First-principles data

crystal, space group, theory, a-axis length [Å], unit cell dimension b [Å], unit-cell parameter c [Å], crystal density [g/cm³], mean nearest-neighbour distance [Å], β angle of the conventional unit cell [degrees]
PtPdS4, C2/m, r2SCAN+D3(BJ), 11.13, 3.517, 6.088, 6.092, 2.381, 100.5